Calculated properties

anion dissociation (TeO$_{2}$F$_{2}$⁻ → TeOF$_{2}$⁻ + O, gas phase) / ωB97M-V//ωB97X-D3(BJ) (remark: not checked against measurements; unsure, as CCSD(T) disagrees) / dissociation energy at 0 K 3.00 eV
gas-phase dissociation AsH2(OSiMe3)⁺ → AsH(OSiMe3) + H⁺ / ωB97M-V//ωB97X-D3(BJ) (remark: not checked against measurements) / dissociation energy at 0 K 7.55 eV
cleavage of free BCl$_{3}$(NH$_{3}$)⁺ into BCl$_{2}$(NH$_{3}$) and Cl with the charge retained on the Cl fragment / ωB97M-V//ωB97X-D3(BJ) (remark: not checked against measurements) / dissociation energy at 0 K 8.05 eV
the gas-phase dissociation RuOBr3⁻ → RuOBr2 + Br⁻ / ωB97M-V//ωB97X-D3(BJ) (remark: not checked against measurements; a ground state's spin is unsure) / dissociation energy at 0 K 2.50 eV
gas-phase dissociation Ru(NMe2)3⁺ → Ru(NMe2)2 + NMe2⁺ / ωB97M-V//ωB97X-D3(BJ) (remark: not checked against measurements; a ground state's spin is unsure; the ion is taken intact, though it has a lower isomer) / dissociation energy at 0 K 5.32 eV
cleavage of free SnBrI⁺ into SnI and Br with the charge retained on the Br fragment / ωB97M-V//ωB97X-D3(BJ) (remark: not checked against measurements) / dissociation energy at 0 K 5.85 eV
Br⁻ formation from gas-phase C$_{2}$F$_{3}$Br⁻ by neutral loss of C$_{2}$F$_{3}$, parent molecule: bromotrifluoroethylene / ωB97M-V//ωB97X-D3(BJ) (remark: not checked against measurements) / dissociation energy at 0 K 0.88 eV
gas-phase dissociation SnMe3(SMe)⁺ → SnMe2(SMe)⁺ + CH3 / ωB97M-V//ωB97X-D3(BJ) (remark: not checked against measurements) / dissociation energy at 0 K 1.17 eV
the gas-phase dissociation Si(NEt2)(OMe)3⁺ → Si(NEt2)(OMe)2⁺ + OCH3 / ωB97M-V//ωB97X-D3(BJ) (remark: not checked against measurements) / dissociation energy at 0 K 3.15 eV
gas-phase dissociation dmp⁻ → (CH3)2NCH2CHCH2 + H⁻, parent molecule: 3-dimethylaminopropyl radical / ωB97M-V//ωB97X-D3(BJ) (remark: not checked against measurements) / dissociation energy at 0 K 0.67 eV
anion dissociation (MoBr(CO)⁻ → Mo(CO)⁻ + Br, gas phase) / ωB97M-V//ωB97X-D3(BJ) (remark: not checked against measurements; a ground state's spin is unsure; spin-contaminated) / dissociation energy at 0 K 4.75 eV
gas-phase dissociation InHMe⁺ → InH + CH3⁺ / ωB97M-V//ωB97X-D3(BJ) (remark: not checked against measurements) / dissociation energy at 0 K 4.67 eV
the gas-phase dissociation GaMe3(CO)⁻ → GaMe3⁻ + CO / ωB97M-V//ωB97X-D3(BJ) (remark: not checked against measurements) / dissociation energy at 0 K 0.69 eV
the gas-phase dissociation IrClBr3⁻ → IrBr3 + Cl⁻ / ωB97M-V//ωB97X-D3(BJ) (remark: not checked against measurements) / dissociation energy at 0 K 3.27 eV
gas-phase dissociation Ni(CO)3(py)⁻ → Ni(CO)3⁻ + pyridine, py: pyridine / ωB97M-V//ωB97X-D3(BJ) (remark: not checked against measurements; the double hybrid and the other functionals disagree) / dissociation energy at 0 K 0.07 eV
gas-phase dissociation Y(vinyl)Cl2⁺ (rearranged) → YCl2⁺ + C2H3 / ωB97M-V//ωB97X-D3(BJ) (remark: not checked against measurements) / dissociation energy at 0 K 1.41 eV
reaction Ag(NH$_{3}$)⁺(g) → Ag⁺(g) + NH$_{3}$(g) / ωB97M-V//ωB97X-D3(BJ) (remark: not checked against measurements) / dissociation energy at 0 K 1.84 eV
cleavage of free SbFBr⁺ into SbF and Br with the charge retained on the Br fragment / ωB97M-V//ωB97X-D3(BJ) (remark: not checked against measurements) / dissociation energy at 0 K 6.08 eV
gas-phase dissociation TaEtCl⁺ (rearranged) → TaCl⁺ + C2H5 / ωB97M-V//ωB97X-D3(BJ) (remark: not checked against measurements) / dissociation energy at 0 K 3.75 eV
dissociation of gas-phase ZrHCl⁺ into ZrCl⁺ and H / ωB97M-V//ωB97X-D3(BJ) (remark: not checked against measurements) / dissociation energy at 0 K 2.64 eV
cleavage of free MgI(OH)⁺ into Mg(OH) and I with the charge retained on the I fragment / ωB97M-V//ωB97X-D3(BJ) (remark: not checked against measurements) / dissociation energy at 0 K 4.34 eV
NH$_{2}$ elimination from gaseous WF$_{2}$(NH$_{2}$)⁺ yielding WF$_{2}$⁺ / ωB97M-V//ωB97X-D3(BJ) (remark: not checked against measurements; a ground state's spin is unsure) / dissociation energy at 0 K 4.63 eV
gas-phase dissociation HfEtCl2⁺ (rearranged) → HfCl2⁺ + C2H5 / ωB97M-V//ωB97X-D3(BJ) (remark: not checked against measurements) / dissociation energy at 0 K 3.75 eV
gas-phase dissociation SnMe(NMe2)3⁻ → SnMe(NMe2)2 + NMe2⁻ / ωB97M-V//ωB97X-D3(BJ) (remark: not checked against measurements) / dissociation energy at 0 K 2.12 eV
gas-phase dissociation Zr(OEt)4⁺ → Zr(OEt)3⁺ + OEt / ωB97M-V//ωB97X-D3(BJ) (remark: not checked against measurements; a structure keeps a stray imaginary mode) / dissociation energy at 0 K 1.81 eV
gas-phase dissociation Se(SiMe3)⁺ → Se⁺ + SiMe3 / ωB97M-V//ωB97X-D3(BJ) (remark: not checked against measurements) / dissociation energy at 0 K 4.80 eV
gas-phase dissociation Mo(cod)(CO)⁺ → Mo(CO)⁺ + cod, cod: 1,5-cyclooctadiene / ωB97M-V//ωB97X-D3(BJ) (remark: not checked against measurements; far from the other functionals) / dissociation energy at 0 K 3.08 eV
dissociation of gas-phase SnClBr$_{3}$⁺ into SnBr$_{3}$⁺ and Cl / ωB97M-V//ωB97X-D3(BJ) (remark: not checked against measurements) / dissociation energy at 0 K 1.36 eV
gas-phase dissociation GeH2(py)⁻ → GeH(py) + H⁻, py: pyridine / ωB97M-V//ωB97X-D3(BJ) (remark: not checked against measurements) / dissociation energy at 0 K 2.77 eV
dissociation of gas-phase TaO$_{2}$F⁺ into TaOF⁺ and O / ωB97M-V//ωB97X-D3(BJ) (remark: not checked against measurements) / dissociation energy at 0 K 4.34 eV
the gas-phase dissociation SbOBr2⁺ (rearranged) → SbBr2⁺ + O / ωB97M-V//ωB97X-D3(BJ) (remark: not checked against measurements) / dissociation energy at 0 K 2.28 eV
gas-phase dissociation SnH2(iPr)⁺ → SnH2 + iPr⁺ / ωB97M-V//ωB97X-D3(BJ) (remark: not checked against measurements) / dissociation energy at 0 K 1.73 eV